Simulation summary

[transition-state theory on HSE06-D3(BJ)//r²SCAN+rVV10 with a ωB97M-V cluster correction] Ge(001)-(2×1) with all other surface sites capped by Cl, reaction SiHCl3(g) → SiCl3* + H* (dissociative adsorption) at the two atoms of one dimer (bare Ge and bare Ge), surface supercell of 2.56 nm² (remark: r2SCAN+rVV10 missed its lab check on barriers): log₁₀ of the rate of crossing the barrier from the gas, per free site, in s⁻¹, at p = 1 Torr and T = 300 °C = -4.0, log₁₀ of the rate of crossing the barrier from the gas, per free site, in s⁻¹, at p = 1 Torr and T = 400 °C = -3.2, log₁₀ of the rate of crossing the barrier from the gas, per free site, in s⁻¹, at p = 1 Torr and T = 500 °C = -2.7, log10 k_ads→TS (k in s⁻¹) at 300 °C = 0.8, log10 k_ads→TS (k in s⁻¹) at 400 °C = 2.5, log10 k_ads→TS (k in s⁻¹) at 500 °C = 3.7